Simulation summary

1. one O2 molecule on free-standing graphene with a six-atom hole (one ring) whose 6 rim atoms are replaced by N: transition-state theory on HSE06-D3(BJ) on r2SCAN+rVV10 geometries (remark: not checked against measurements; rough, by a factor of ten or more; no tunnelling) log10 of the number of permeation-barrier crossings per pore per second from feed gas at 1 bar and 25 °C 1.7, log10 of the number of permeation-barrier crossings per pore per second from feed gas at 1 bar and 400 °C 3.7
2. gaseous InEt2(hmds), name: (bis(trimethylsilyl)amido)diethylindium (INCA-1): binary-encounter-Bethe (BEB) theory on Hartree-Fock orbitals with an ωB97M-V threshold (remark: not checked against measurements) total electron-impact ionization cross section at 8 eV 0.0124 Å², total electron-impact ionization cross section at 10 eV 0.433 Å², total electron-impact ionization cross section at 12 eV 1.44 Å², total electron-impact ionization cross section at 15 eV 4.68 Å², total electron-impact ionization cross section at 20 eV 13.9 Å², total electron-impact ionization cross section at 30 eV 27.1 Å²
3. CF$_2$ on Ru(0001) with 3.9 preadsorbed C atoms per nm², 1.02 nm² surface supercell: rev-vdW-DF2 (remark: the search may have missed a lower arrangement of the layer) shortest adsorbate-to-substrate C–Ru bond distance 2.07 Å, r$_{max}$(F–C), adsorbate-internal bonds 1.40 Å
4. gaseous LaMeCl2, name: dichloro(methyl)lanthanum: binary-encounter-Bethe (BEB) theory on Hartree-Fock orbitals with an ωB97M-V threshold (remark: not checked against measurements; Hartree-Fock's electronic state may differ from DFT's) total electron-impact ionization cross section at the peak 14.9 Å², electron energy E$_{max}$ at peak ionization cross section 68 eV
5. c-silicon, Co$_\text{Si}$ center, total spin moment of 1 μB in the 0 charge state and 2 μB in the -1 charge state: HISS + one-dimensional multiphonon theory with HSE06 coupling (remark: may be a broken-symmetry spin state; from an extrapolated curve; other routes probably dominate; such values missed their lab check badly, and real capture can be far faster) σ$_n$(T = 300 K) for direct multiphonon capture of an electron at a defect of charge 0 1e-24 cm², direct NMP hole capture cross section, 300 K, charge state -1 1.9e-22 cm²
6. gas-phase dissociative attachment (e + AlH$_3$(C$_2$H$_4$) → C$_2$H$_4$ + AlH$_3$⁻): B2GP-PLYP-D3(BJ)//ωB97X-D3(BJ) (remark: not checked against measurements) thermochemical reaction threshold ΔE(0 K) 0.13 eV
7. the reaction Al(CH3CH(CH2)CH3)2(Me-amd)* → Al(CH3CH(CH2)CH3)2* + Me-amd* on Al/Rh-terminated RhAl(110), Me-amd: N,N'-dimethylacetamidinate: harmonic transition-state theory on rev-vdW-DF2 (remark: this method missed its lab check on barriers) log10(k$_1$/s⁻¹), forward step, T = 200 °C 11.2, log10(k$_1$/s⁻¹), forward step, T = 300 °C 11.6, log10(k$_1$/s⁻¹), forward step, T = 400 °C 11.8, log10 of the site-normalized backward rate constant in s⁻¹ at unit coverages, 300 °C 8.0, base-10 logarithm of the reactive sticking coefficient at 300 °C 0.0
8. clean (111) facet of Pt, HfCl4 adsorbed on a full inhibitor layer of butanethiol (bound by BuSH → C4H9S* + ½ H2; 5.4 per nm²), less one molecule per cell,, 1.67 nm² surface unit cell: rev-vdW-DF2//r2SCAN+rVV10 (remark: not checked against measurements) molecular E$_{ads}$, negative for exothermic adsorption -0.35 eV
9. tantalum nitride (TaN) [P-6m2], WC-type crystal, [10-10] compressive loading, cell otherwise free to relax: r²SCAN minimum phonon frequency over q-points commensurate with a small supercell at a compressive strain of 16% (excluding acoustic modes at Γ, imaginary given as negative) 3.64 THz
10. SiI2 adsorbed on Mo(111): detailed balance with unit sticking on optB88-vdW//rev-vdW-DF2 (remark: the same calculation in rev-vdW-DF2 missed its lab check on binding energies) log10 k$_{des}$(200 °C) in s⁻¹ -25.3, log10 k$_{des}$(300 °C) in s⁻¹ -18.0, log10 k$_{des}$(400 °C) in s⁻¹ -12.8
11. SiO$_2$ (amorphous), one Xe atom: r2SCAN on r2SCAN+rVV10 geometries (remark: not checked against measurements; a learned potential made the glass) ΔE$_{sol}$ (free gas → lowest-energy site, negative if exothermic, median over 5 cells) 0.06 eV
12. gas-phase ion-pair formation e⁻ + ZrF2(NMe2)2 → ZrF(NMe2)2⁺ + F⁻ + e⁻: r2SCAN-D4//ωB97X-D3(BJ) (remark: not checked against measurements) thermochemical reaction threshold ΔE(0 K) 9.21 eV
13. surface-hydroxylated α-Al$_2$O$_3$(0001) with bridge-bonded OH at an areal density of 15.3 nm⁻², loss peak (mostly the O-H stretch of OH bonded to two Al; the lower in wavenumber of 2 such) in the infrared difference spectrum (after less before, reacting groups only, field normal to the surface, 20 cm-1 line width) of the step O-H* + SiH3(NSi2H6) → O-SiH3* + disilazane, 1.4 nm² supercell: r2SCAN+rVV10 (remark: such values missed their lab check in r2SCAN+rVV10; the product may have lower forms) wave number (harmonic) 3806 1/cm
14. the reactant complex of the gas-phase ligand exchange Cu(dmap)2 + BH3 → CuH(dmap) + BH2OCH(CH2N(CH3)2)(CH3), doublet; dmap: 1-dimethylamino-2-propoxide: PBE0-D3(BJ)//ωB97X-D3(BJ) (remark: not checked against measurements) ΔH(298 K) relative to separated reactants -158.6 kJ mol⁻¹
15. GaN (10-10) (clean, 1 In in nearest like top-layer site not bonded to reaction site), reaction Ga(CH3)3(g) → Ga(CH3)2* + CH3* (dissociative adsorption; Ga(CH3)2 goes to the N atom and CH3 to the Ga atom) at two bonded surface atoms (bare Ga and bare N), surface cell area 1.32 nm²: rev-vdW-DF2//r2SCAN+rVV10 (remark: r2SCAN+rVV10 missed its lab check on barriers) activation energy from the adsorbed state 0.04 eV, apparent activation energy (TS relative to the separated reactants) -1.33 eV, energy barrier of the reverse step 0.90 eV
16. B4C [Cm], interstitial Fe, with the pure elements as reservoirs: HSE06 (remark: a lower state may be missing; a hybrid suits this metal reservoir poorly; not checked against measurements) ΔH$_f$ (E$_F$ = E$_{VBM}$ + E$_g$/2) 3.71 eV, preferred defect charge q with the electron chemical potential at mid-gap 1 e, defect formation energy at the valence band maximum (q = +2) 1.31 eV, defect formation energy at the valence band maximum (q = +1) 1.81 eV, defect formation energy at the valence band maximum (q = 0) 3.80 eV, defect formation energy at the valence band maximum (q = -1) 6.81 eV
17. Ti$_6$Si$_2$B [P-62m], r2SCAN-relaxed structure: HSE06 + Boltzmann transport with a constant relaxation time (remark: the same calculation in r2SCAN missed its lab check on Hall coefficients for a constant mean free path; so anisotropic that a polycrystal's value can lie far from the mean) ordinary R$_H$ at 295 K (H ∥ a, low-field limit, negative if electron-like) 1.68 ×10⁻¹⁰ m³/C, ordinary weak-field Hall coefficient at 295 K with the field along the c axis (negative for electron-like carriers) 11.0 ×10⁻¹⁰ m³/C, direction-averaged ordinary low-field Hall coefficient R$_H$ at 295 K (negative for electrons) 4.80 ×10⁻¹⁰ m³/C
18. gas-phase oxidative addition of SiH$_4$ to CoCl$_2$ to form CoH(SiH$_3$)Cl$_2$: PW6B95-D3(BJ)//ωB97X-D3(BJ) (remark: the same calculation in ωB97M-V missed its lab check on activation energies; a lower saddle may exist; part of the path wasn't followed, so the barrier may be higher) transition-state enthalpy at 298 K (relative to the separated reactants, sextet path) 383.1 kJ/mol
19. amorphous In-Ga-Zn-O (In:Ga:Zn = 1:4:1), O atom (neighbours Ga at 1.83 Å (which has 4 O), Ga at 1.86 Å (3 O), In at 2.21 Å (6 O); 2.3 Å from the defect) at an O vacancy (charge 0; the missing O was bonded to 3 Ga; nearest metals Ga at 1.6 Å, Ga at 1.7 Å, Ga at 2.4 Å, Ga at 2.8 Å and Ga at 3.2 Å): LAK on r2SCAN geometries (remark: such values missed their lab check; a learned potential made the glass) C_Q(¹⁷O) 6.75 MHz, quadrupolar asymmetry 0.30
20. CaMgSi$_2$O$_6$ (amorphous), reaction Mg-O + H2O → Mg-OH + H-O of one molecule with one Mg-O bond, at one 2.01 Å bond picked as typical, with the attacked Mg bonded to 6 O, and the leaving O to 1 Si, 2 Mg and 1 Ca at angles of 100°, 110° and 126° to the bond: r2SCAN+rVV10 (remark: a learned potential made the glass; other bonds change too) zero-point energy correction to the pre-reaction complex energy (relative to the free gas and the empty glass) 0.14 eV
21. P42/nmc tetragonal ZrO$_2$, Sr on 3.12% of cation sites, compensating O vacancies on 1.56% of O sites, in-plane cell vectors of the polar phase's (111) plane scaled by -3% biaxial strain, own orientation of lowest energy, one special quasi-random Zr$_{31}$SrO$_{63}$ cell: LDA (remark: not checked against measurements; the tetragonal cell is distorted, and is tetragonal only on average) mean electronic dielectric constant 5.34
22. gaseous BFCl, name: chlorofluoroboron: PBE0-D3(BJ)//ωB97X-D3(BJ) (remark: not checked against measurements) vertical IE 9.61 eV, electron affinity (vertical) 0.61 eV, adiabatic electron affinity 1.18 eV, anion VDE 2.15 eV
23. dissociation of adsorbed WOF into WF* and O* on Si-terminated t-WSi$_2$(112) (tetragonal): RPBE//rev-vdW-DF2 (remark: this method puts whole depositions too far uphill; the surface itself rearranges) ΔE$_{rxn}$ (species adsorbed separately) 0.10 eV
24. SiCl$_3$N(CH$_3$)$_2$/C54-TiSi$_2$(111) (Si-terminated): rev-vdW-DF2 internal C-N bond length of the adsorbate 1.47 Å, internal N-Si bond length of the adsorbate 1.73 Å, r$_{max}$(Si–Cl), adsorbate-internal bonds 2.06 Å
25. *CH$_3$OH → *CH$_3$O + *H on NbSi$_2$(10-12) (Si-terminated): optB88-vdW//rev-vdW-DF2 (remark: the same calculation in rev-vdW-DF2 missed its lab check) intrinsic activation energy of the surface step, from the adsorbed reactant 0.43 eV, TS energy vs. gas-phase reactant -0.20 eV
26. GaN/Si$_3$N$_4$ heterostructure formed on the polar surfaces of GaN, N atom (bonded to 1 H at 1.03 Å, 2 Si at 1.90 to 1.91 Å and 1 Ga at 2.11 Å; 4.0 Å from the defect's centre; 1.4 Å into the amorphous Si3N4 from the interface at the Ga face (0001) of GaN) at a Ga dangling bond (backed by three N) (charge +1; 1.1 Å into the GaN from the interface at the Ga face (0001) of GaN) in a stack: HSE06 ΔSCF (remark: atoms' shifts narrowly missed their lab check; one small model of the interface) N 1s BE shift vs. the same atom without the defect 0.49 eV
27. Sr$_3$Ti$_2$O$_7$ member of the Ruddlesden-Popper homologous series, (001) film at +2% biaxial strain, space group Cmc21, the ideal Ruddlesden-Popper cell's axes a ≤ b: LDA (remark: not checked against measurements; functionals give different space groups) unit cell parameter a 3.927 Å, b lattice parameter 3.927 Å, unit-cell dimension c 19.753 Å, cell volume per formula unit 152.28 Å3, average bond angle at the anions bridging octahedra 174.3 degrees
28. amorphous In-Ga-Zn-O (In:Ga:Zn = 5:1:3), Ga atom (neighbours O at 1.80, 1.86 and 1.87 Å; H at 1.70 Å; nearest metal In at 2.95 Å; 1.7 Å from the defect) at an O vacancy holding one H (charge +1; as H on metal; the missing O was bonded to 2 In, 1 Ga and 1 Zn; nearest metals Ga at 2.0 Å, In at 2.3 Å, In at 2.5 Å, Zn at 2.5 Å and In at 3.4 Å): LAK ΔSCF on r2SCAN geometries (remark: not checked against measurements; a learned potential made the glass; without the cell's charged background, about 0.2 eV higher per unit of positive charge) E$_B$(Ga 2p) − ⟨E$_B$(Ga 2p, defect-free film)⟩ 0.26 eV
29. c-indium(III) oxide, Fe$_\text{In}$ center, 1×10²⁰ uncharged defects per cm³ on S$_6$ indium positions, spin state with 2S = 5: r2SCAN + T-matrix and Boltzmann transport (remark: this method missed its lab check; leaves out scattering by the defect's spin or reorientation) ⟨τ$_{ph}$-def⁻¹⟩ at 0.5 THz (mass difference only) 0.0041 ns⁻¹, ⟨τ$_{ph}$-def⁻¹⟩ at 1 THz (mass difference only) 0.062 ns⁻¹, ⟨τ$_{ph}$-def⁻¹⟩ at 1.5 THz (mass difference only) 0.32 ns⁻¹, ⟨τ$_{ph}$-def⁻¹⟩ at 2 THz (mass difference only) 1.1 ns⁻¹, ⟨τ$_{ph}$-def⁻¹⟩ at 3 THz (mass difference only) 10 ns⁻¹, ⟨τ$_{ph}$-def⁻¹⟩ at 4 THz (mass difference only) 23 ns⁻¹
30. β-silicon nitride, Na$_\text{Si}$ center, direction-averaged, q = -3, n$_{def}$ = 1e20 cm⁻³, carrier-phonon scattering not included: HSE06 (partly with r2SCAN force constants) + T-matrix and Boltzmann transport (remark: the same calculation in r2SCAN missed its lab check on dopants that give free carriers; the defect's scattering is probably a little low; this method makes the pure crystal's conductivity far too high) lattice thermal conductivity at 300 K with defect scattering from force-constant changes only 63.2 W m⁻¹ K⁻¹
31. solid Nb(C5H15N2Si)2(NHtBu)(NtBu) (C5H15N2Si has SMILES CN(C)[N-][Si](C)(C)C), molecular crystal, P21/c, Z = 4 (primitive cell), ordered model of the disordered structure: rev-vdW-DF2 ρ 1.204 g/cm³, lattice parameter along the unique axis 29.860 Å
32. the gas-phase dissociative electron attachment e⁻ + GeH2Br → GeHBr⁻ + H: ωB97M-V//ωB97X-D3(BJ) (remark: not checked against measurements) thermochemical reaction threshold ΔE(0 K) 0.50 eV